Simulation summary

monoclinic HfO2 (P21/c), Sr on Hf's site next to interstitial H, charge 0, spin 1/2, about C1 symmetry, nucleus: Hf with 7 O at 2.03 to 2.28 Å, 3.91 Å from the atom with the most spin; r2SCAN on HSE06 geometries (remark: this charge is never the stable one; the isotropic part lacks core polarization); A<sub>iso</sub>(¹⁷⁷Hf) 6.00 MHz; ¹⁷⁷Hf anisotropic hyperfine parameter b (A∥ = a + 2b) 3.53 MHz